Calculations on a Cl atom (bonded to Hf) of intact adsorbed HfCp2Cl2 on pristine Cu(111) (adsorbed at a surface density of 1.14 × 10¹⁴ per cm²) with r2SCAN on r2SCAN+rVV10 geometries yield a ground-state Bader charge of Cl of -0.65 e.
With r2SCAN on r2SCAN+rVV10 geometries, we obtain for a Cl atom (in Cl3Si; bonded to Si; one of 2 alike) of reacted SiCl4 (split into Cl3Si (on Ni and Si) and Cl (on Si)) on clean (010) face of orthorhombic NiSi (Pnma, shortest axis b) (adsorbed at a surface density of 0.89 × 10¹⁴ per cm²) (remark: the thin slab distorts; the surface is metastable, as it has a lower form; other products may be lower) a ground-state Bader charge of Cl of -0.73 e, a final-state partial charge on Cl from Bader analysis, including the charge of the core hole of -0.04 e, an increase in the adsorbate's Bader electron population with the core hole (an overestimate of the charge transfer) of 0.57 and an initial-state Cl 2p3/2 CLS range over like atoms (max − min) of 0.09 eV.
Calculations on a Cl atom (bonded to 3 Ru of the surface; one of 2 alike) of reacted GeCl4 (split into Cl2Ge (on O and Ru) and 2 × Cl (on Ru)) on (2×2)-O/Ru(0001) (0.25 ML, hcp hollow) (adsorbed at a surface density of 0.99 × 10¹⁴ per cm²) with r2SCAN on r2SCAN+rVV10 geometries (remark: other products may be lower) yield a ground-state Bader charge of Cl of -0.41 e, a final-state partial charge on Cl from Bader analysis, including the charge of the core hole of 0.01 e and an increase in the adsorbate's Bader electron population with the core hole (an overestimate of the charge transfer) of 0.64.
Calculations on a Cl atom (in BCl2; bonded to B, and to Al of the surface; one of 2 alike) of reacted BCl3 (split into BCl2 (on Al and O) and Cl (on Al)) on bare, unpassivated (0001) surface of the α polymorph of Al<sub>2</sub>O<sub>3</sub> (adsorbed at a surface density of 0.73 × 10¹⁴ per cm²) with r2SCAN on r2SCAN+rVV10 geometries (remark: other products may be lower) yield a ground-state Bader charge of Cl of -0.72 e, a final-state partial charge on Cl from Bader analysis, including the charge of the core hole of 0.01 e, an increase in the adsorbate's Bader electron population with the core hole (an overestimate of the charge transfer) of 0.20 and an initial-state Cl 2p3/2 CLS range over like atoms (max − min) of 0.22 eV.
With r2SCAN on r2SCAN+rVV10 geometries, we obtain for a Cl atom (in ClF; bonded to F, and to O of the surface) of reacted ClF3 (split into ClFO (with O from the slab, with no bond to the surface) and 2 × F (on Si)) on dried amorphous SiO2, with strained, exposed Si and 1.4 free OH per nm² (coverage 0.69 per nm²) (remark: one small patch, and a learned potential made the glass; the surface is metastable, as it has a lower form; other products may be lower) a ground-state Bader charge of Cl of 1.21 e.
With r2SCAN on r2SCAN+rVV10 geometries, we obtain for a Cl atom (in Cl3Mo; bonded to Mo) of the adsorbed product of the step MoCl4* → MoCl3* + Cl* (earlier: MoCl5 dissociates at its bond to Cl) on bare Co(0001) (coverage 1.19 per nm²) (remark: the product may have lower forms) a ground-state Bader charge of Cl of -0.53 e, a final-state partial charge on Cl from Bader analysis, including the charge of the core hole of -0.02 e and an increase in the adsorbate's Bader electron population with the core hole (an overestimate of the charge transfer) of 0.78.
With r2SCAN on r2SCAN+rVV10 geometries, we obtain for a Cl atom (bonded to 2 Hf of the surface) of the adsorbed product of the step MoO2Cl2 → MoO2Cl* + Cl* on clean m-HfO<sub>2</sub>(-111) (adsorbed at a surface density of 0.76 × 10¹⁴ per cm²) (remark: the product may have lower forms) a ground-state Bader charge of Cl of -0.71 e, a final-state partial charge on Cl from Bader analysis, including the charge of the core hole of 0.03 e and an increase in the adsorbate's Bader electron population with the core hole (an overestimate of the charge transfer) of 0.22.
Calculations on a Cl atom (bonded to 3 Mo of the surface; one of 3 alike) of reacted SiHCl3 (split into SiH (on Mo) and 3 × Cl (on Mo)) on bare Mo(110) (coverage 0.89 per nm²) with r2SCAN on r2SCAN+rVV10 geometries (remark: other products may be lower) yield a ground-state Bader charge of Cl of -0.63 e, a final-state partial charge on Cl from Bader analysis, including the charge of the core hole of -0.12 e, an increase in the adsorbate's Bader electron population with the core hole (an overestimate of the charge transfer) of 0.58 and an initial-state Cl 2p3/2 CLS range over like atoms (max − min) of 0.13 eV.
Calculations on a Cl atom (in AlCl2; bonded to Al, and to Al of the surface) of reacted AlCl3 (split into AlCl2 (on Al and F) and Cl (on Al)) on AlN(0001) slab with three F adatoms per four first-layer Al atoms (adsorbed at a surface density of 1.00 × 10¹⁴ per cm²) with r2SCAN on r2SCAN+rVV10 geometries (remark: the slab has an unscreened polarization field; other products may be lower) yield a ground-state Bader charge of Cl of -0.78 e, a final-state partial charge on Cl from Bader analysis, including the charge of the core hole of -0.01 e and an increase in the adsorbate's Bader electron population with the core hole (an overestimate of the charge transfer) of 0.16.
With r2SCAN on r2SCAN+rVV10 geometries, we obtain for a Cl atom (bonded to Si; one of 3 alike) of intact adsorbed SiCl4 on Ir(111), with a quarter layer of O in fcc hollows (2×2) (coverage 0.98 per nm²) (remark: at best metastable, as a reacted form is lower) a ground-state Bader charge of Cl of -0.71 e, a final-state partial charge on Cl from Bader analysis, including the charge of the core hole of -0.02 e and an increase in the adsorbate's Bader electron population with the core hole (an overestimate of the charge transfer) of 0.39.
With r2SCAN on r2SCAN+rVV10 geometries, we obtain for a Cl atom (bonded to Si of the surface) of reacted SiMeCl3 (split into CH3Cl2Si (on Si) and Cl (on Si)) on bare Si(100) p(2×2) surface with tilted dimers (adsorbed at a surface density of 0.85 × 10¹⁴ per cm²) (remark: other products may be lower) a ground-state Bader charge of Cl of -0.77 e, a final-state partial charge on Cl from Bader analysis, including the charge of the core hole of -0.03 e and an increase in the adsorbate's Bader electron population with the core hole (an overestimate of the charge transfer) of 0.16.
With r2SCAN on r2SCAN+rVV10 geometries, we obtain for a Cl atom (bonded to H, and to Ru of the surface) of intact adsorbed HCl on bare (110) face of RuAl (adsorbed at a surface density of 1.00 × 10¹⁴ per cm²) (remark: at best metastable, as a reacted form is lower) a ground-state Bader charge of Cl of -0.33 e, a final-state partial charge on Cl from Bader analysis, including the charge of the core hole of 0.07 e and an increase in the adsorbate's Bader electron population with the core hole (an overestimate of the charge transfer) of 0.62.